formula & symmetry & system & theory & nuclear quadrupole coupling constant of ¹¹B [MHz] & asymmetry parameter of the electric-field-gradient (EFG) tensor & Voronoi spin population of the atom [electrons] & N_s↑ − N_s↓ in the atom's PAW sphere [electrons] & p-orbital spin population in the atom's PAW sphere [electrons] \\
\hline
h-BN & P63/mmc & C on N's site next to Mg on B's site, at the measured lattice, charge +1, spin 1/2, about Cs symmetry, nucleus: B with 2 N at 1.42 to 1.45 Å and 1 C at 1.49 Å, 2.93 Å from the atom with the most spin, mean of 2 alike & HSE & 3.81 & 0.20 & -0.003 & 0.002 & 0.005 \\